We ran PET-OMAD-S (machine-learned potential) on Pb_Ga (next to 4 Bi) in trigonal InGa₂SbBi₂ (#156) (substitution level 1/8) and found that its substitutional energy is 0.3 eV.
When Se substituting for P in GaAl2PAs2 (Cm) (1 in 6) is calculated with vdW-DF-cx (remark: doubtful: it includes the strain energy of another functional's geometry), the substitutional energy is 0.6 eV.
When Br substituting for Se in SnGe2SeTe2 (P3m1) (1 in 4) is calculated with GGA-PBE, the substitutional energy is 0.5 eV.
When In_Zn (site 3 of 3) in trigonal Hg₃Zn₃S₅Se (#156) (substitution level 1/9) is calculated with LDA (remark: doubtful: it includes the strain energy of another functional's geometry), the substitutional energy is 0.8 eV.